Simulation summary

According to PBEsol on HSE06 geometries, interstitial Hf in diamond cubic Si in Fd-3m (charge 0, spin 1, about C3v symmetry, nucleus: Si with 4 Si at 2.31 to 2.46 Å and 1 Hf at 2.52 Å, 2.52 Å from the atom with the most spin, mean of 3 alike) (remark: the ground state is unsure; sensitive to the k-mesh; the isotropic part lacks core polarization) has an isotropic ²⁹Si hyperfine parameter A_iso of -18.9 MHz and an axial component b of the ²⁹Si hyperfine tensor (A∥ = a + 2b) of -0.33 MHz.
At the r2SCAN on HSE06 geometries level, Fe substituting for Si (Fe(Si)) in 4H-SiC (4H polytype, charge 0, spin 2, on the hexagonal site of Si, about Cs symmetry, nucleus: Si with 4 C at 1.86 to 1.89 Å, 3.09 Å from the atom with the most spin, the lower in isotropic coupling's size of 2 such) (remark: the isotropic part lacks core polarization) shows an isotropic ²⁹Si hyperfine parameter A_iso of -4.12 MHz and an axial component b of the ²⁹Si hyperfine tensor (A∥ = a + 2b) of -0.93 MHz.
According to DD-PBE0 on HSE06 geometries, the Sn-F pair (Sn(Si)–Fᵢ) in α-quartz SiO₂ in P3₂21, #154 (charge 0, spin 1/2, about C1 symmetry, nucleus: Si with 4 O at 1.60 to 1.62 Å, 3.98 Å from the atom with the most spin) (remark: HSE06, which gave the structure, may spread the hole too far; the isotropic part lacks core polarization) has an isotropic ²⁹Si hyperfine parameter A_iso of 0.82 MHz and an axial component b of the ²⁹Si hyperfine tensor (A∥ = a + 2b) of -0.19 MHz.
At the r2SCAN on HSE06 geometries level, the H-O pair (Hᵢ–Oᵢ) in beta-Si₃N₄ (charge 0, spin 1/2, about C1 symmetry, nucleus: Si with 4 N at 1.71 to 1.75 Å, 2.94 Å from the atom with the most spin) (remark: this charge is never the stable one; the isotropic part lacks core polarization) shows an isotropic ²⁹Si hyperfine parameter A_iso of 10.2 MHz and an axial component b of the ²⁹Si hyperfine tensor (A∥ = a + 2b) of -0.81 MHz.
At the HSE06 level, Si on Zn's site next to a vacancy of Zn in wurtzite ZnO in P63mc (charge +2, spin 1, about Cs symmetry, nucleus: Si with 4 O at 1.62 to 1.68 Å, part of the defect, 4.85 Å from the atom with the most spin) (remark: the isotropic part lacks core polarization) shows an isotropic ²⁹Si hyperfine parameter A_iso of 0.10 MHz and an axial component b of the ²⁹Si hyperfine tensor (A∥ = a + 2b) of -0.11 MHz.